Simulation summary

BaMn2OTe2 (Pmmn) by r2SCAN+rVV10 → spin-induced phonon frequency shift at the Gamma point 28 cm^-1, wavenumber of the softest optical mode at Γ across the two spin configurations 47 cm^-1
lithium nickelate (LiNiO2) (C2/m) by r2SCAN+U → spin-induced phonon frequency shift at the Gamma point 51 cm^-1, wavenumber of the softest optical mode at Γ across the two spin configurations 122 cm^-1
SrMn2OTe2 (Pmmn) by r2SCAN+rVV10 → spin-induced phonon frequency shift at the Gamma point 28 cm^-1, wavenumber of the softest optical mode at Γ across the two spin configurations 44 cm^-1